According to HSE06, Cu2FeAlO4 (P-3m1, trigonal) (remark: doubtful: the run may have ended in a false, metastable or unconverged electronic or spin state) has a maximum local spin moment of 1.046 μB. According to HSE06+D3(BJ), Hf3VS2Se6 (P3m1, trigonal) has a maximum local spin moment of 1.383 μB. According to r2SCAN+D3(BJ), vanadium tribromide (VBr3) (C2/m, monoclinic) has a maximum local spin moment of 1.907 μB. At the r2SCAN level, Zr2Mn6B (Fm-3m, cubic) (spins parallel) shows a maximum local spin moment of 2.683 μB. According to LDA, Mn2GeBr6 (P-31c, trigonal) has a maximum local spin moment of 4.260 μB. At the PBEsol level, MnAl2Ge (Cmcm) (spins alternating (100) planes) shows a maximum local spin moment of 0.964 μB and an energy relative to the FM-initialized state of -14.22 meV per Mn atom. According to HSE06, MnTiCl6 (R-3) has a maximum local spin moment of 4.573 μB. At the optB86b-vdW level, Zn3MnO4 (Pmmm) shows a maximum local spin moment of 4.312 μB. At the PBEsol+SOC level, Cr5Ir (P4/mmm, tetragonal) (at 2 GPa) (remark: doubtful) shows a maximum local spin moment of 0.346 μB. According to mTASK, ZnMn2SnO6 (R3, rhombohedral) (spins alternating (0001) planes) has a maximum local spin moment of 4.606 μB. According to PBEsol, Ba2MnO3 (P-3m1, trigonal) (at 8 GPa) has a maximum local spin moment of 4.274 μB. According to HSE06, MoPt2Se6 (C2/m, monoclinic) has a maximum local spin moment of 1.904 μB. According to r2SCAN, MnBiO4 (I41/amd) (spins up-up-down-down) has a maximum local spin moment of 1.746 μB and a ΔE vs. the calculation with initially parallel spins of 3.650 meV per Mn atom. At the r2SCAN level, Ti2Si2O7 (C2/m, monoclinic) (on the lattice of Sc2Si2O7) shows a maximum local spin moment of 0.746 μB. At the SCAN+rVV10 level, CaMgCo2Si2 (P-3m1, trigonal) (at 6 GPa) shows a maximum local spin moment of 0.614 μB. According to LDA, MgMnF6 (Fm-3m) (spins up-up-down-down) has a maximum local spin moment of 2.564 μB and a ΔE vs. the calculation with initially parallel spins of -4.868 meV per Mn atom. According to PBEsol, Na3Mn2BiO6 (C2/m, monoclinic) has a maximum local spin moment of 3.467 μB. According to HSE06+D3(BJ), CrSeSO8 (Cm) has a maximum local spin moment of 2.085 μB. At the HSE06+D3(BJ) level, CuAgIrBr6 (R3, rhombohedral) shows a maximum local spin moment of 0.358 μB. According to r2SCAN, FePd4Au (Pmmm, orthorhombic) (spins up-down-up-down) has a maximum local spin moment of 3.555 μB and an energy relative to the FM-initialized state of 115.2 meV per Fe atom. At the r2SCAN+SOC level, cobalt dichloride (CoCl2) (Fm-3m, cubic) (remark: not the ground state) shows a maximum local spin moment of 2.610 μB and a magnitude of the largest atomic orbital magnetic moment of 0.088 μB. In the lab, CoCl2 (rhombohedral, R-3m) shows an ordered moment of 3.1 μB (for Co, neutron diffraction). According to LDA, Zr2FePd (P4/mmm, tetragonal) (spins 120° spiral) (remark: doubtful) has a maximum local spin moment of 0.000 μB and an energy relative to the FM-initialized state of 15.42 meV per Fe atom. According to HSE06, Ti3Ru (Fm-3m) (at 10 GPa) has a maximum local spin moment of 1.370 μB. At the PBEsol level, infinite-layer YNiO2 (remark: doubtful) shows a maximum local spin moment of 0.131 μB.